crystal & case & theory & remark & initial-state ΔBE(O 1s) vs. the O mean in the defect-free film [eV] & initial-state chemical shift of the O 1s XPS binding energy from the same atom's defect-free value [eV] \\
\hline
low-density a-InGaZnO$_4$ model with ρ = 5.53 g·cm⁻³ & O atom (bonded to 2 In and 1 Ga; 2.63 Å from the defect) at interstitial H (charge -1; as a hydroxyl; nearest metals Zn at 2.4 Å, Zn at 2.5 Å, Zn at 2.6 Å, In at 3.3 Å and Ga at 3.4 Å) & r2SCAN & not checked against measurements; a learned potential made the glass; it may ionize in a larger cell; metals trap two of the electrons, and in HSE06 such forms are almost never as stable as charge +1; includes a lasting rearrangement of the glass; without the cell's charged background, about 0.2 eV higher per unit of positive charge; with the core hole its sign may differ & 0.36 & -0.44 \\